Simulation summary

We ran r2SCAN+rVV10 on ScAlB4 [#65] and found that its bulk modulus K is 194 GPa.

When cubic CsFeO2 is calculated with r2SCAN+U, the bulk modulus K is 82 GPa.